We ran r2SCAN on diffusion of interstitial Os in Ta2AlC [P63/mmc] and found that its magnetic moment of Os in the lowest-energy state is 0 Bohr magnetons, its defect-induced volume change upon relaxation, lowest-energy state is 12.6 Å3, its minimum Os-Al distance in the ground state is 2.34 angstrom and its minimum Os-Ta distance in the ground state is 2.64 angstrom.

When Os migration by the vacancy mechanism in WSi2 [I4/mmm] (on W's site, paired with a vacancy of W) is calculated with r2SCAN, the μ(Os) at the transition state is 0 Bohr magnetons, the relaxation volume at the saddle point is 6.6 Å3, the shortest Os-Si interatomic distance at the saddle point is 2.56 angstrom and the shortest Os-W interatomic distance at the saddle point is 3.11 angstrom.